r2SCAN+rVV10 gives a Si dopant on a S site in wurtzite cadmium sulfide (space group P6_3mc, #186) a shortest Si–S separation, defect charge +4 of 2.28 angstrom, an off-center distance of the Si dopant, charge state +4 of 2.12 angstrom, a shortest Si–S separation, defect charge +2 of 2.25 angstrom, an off-center distance of the Si dopant, charge state +2 of 1.92 angstrom, a shortest Si–S separation, defect charge +1 of 2.23 angstrom and an off-center distance of the Si dopant, charge state +1 of 0.87 angstrom.
r2SCAN+rVV10//rev-vdW-DF2 gives the reaction Ta(N(CH3)2)2* + H* → Ta(N(CH3)2)* + HN(CH3)2* on N-terminated ε-TaN(10-11) (remark: the same calculation in rev-vdW-DF2 missed its lab check; the saddle is only one stage's, and another may be higher; DFT didn't follow the whole path) an E_act vs. separately adsorbed reactants of 2.25 eV.
ωB97M-V//ωB97X-D3(BJ) gives the gas-phase ion-pair formation e⁻ + Al(NMe2)3 → Al(NMe2)2⁺ + NMe2⁻ + e⁻ (remark: not checked against measurements) a thermochemical onset at 0 K of 9.75 eV.
harmonic transition-state theory on r2SCAN+rVV10//rev-vdW-DF2 predicts that the step in which adsorbed MoF6 and adsorbed SiI3 react to give adsorbed MoF5 and adsorbed SiFI3 on Si-terminated tetragonal MoSi2(112) (remark: the same calculation in rev-vdW-DF2 missed its lab check on barriers; an adsorbate has partly split; only an estimate, as no saddle converged; further bonds break past the saddle) has a log10 of the reverse rate constant in s⁻¹ at 300 °C, per site at unit coverages of -8.6.
r2SCAN+rVV10//rev-vdW-DF2 predicts that the reaction cyclo[CH(O)CHCHCHCHCH]* → C6H6* + O* on Ir(111) (remark: not checked against measurements) has an energy of reaction with all species adsorbed separately of -0.53 eV.
transition-state theory on optB88-vdW//r2SCAN+rVV10 predicts that bis(ethylcyclopentadienyl)ruthenium adsorbed on a full inhibitor layer of 1,2,4-triazole (bound by triazole + OH* → C2H2N3* + H2O; 3.4 per nm²), less one molecule per cell, on amorphous SiO2 surface bearing 4.1 OH groups per nm² (lateral cell area 1.45 nm², under 10 Pa of gas) (remark: not checked against measurements; one patch of a glass that a learned potential made; the slab has a lower form; with estimated vibrations) has a log10(θ) at adsorption-desorption equilibrium for the intact molecule, 250 °C, reactions ignored of -3.9.
r2SCAN with semicore states gives a Ga atom (bonded to 4 O at 1.81 to 1.87 Å) (the higher in coupling of 2 such) in a-In–Ga–Zn–O with cation ratio In:Ga:Zn = 3:1:1 (quenched sample no. 3, free of defects) (remark: such values missed their lab check; a learned potential made the glass) a ⁷¹Ga quadrupole coupling constant (C_Q) of 13.7 MHz.
DFT-PBEsol gives the α-MoO3(010)-supported Cu_4 cluster (bare support) (most favorable adsorption geometry found, cluster unreacted with the surface) (remark: the same calculation in r2SCAN+rVV10 missed its lab check; may include a change of the surface itself) an average adatom–adatom binding energy per atom of the cluster, isolated-adatom reference (positive = attractive) of 0.13 eV, an energy per atom relative to the bulk metal of 0.95 eV, a binding energy per atom relative to free atoms (positive = bound) of 3.13 eV and a fragmentation energy, N → 2 + 2 atoms, both fragments adsorbed of -0.05 eV.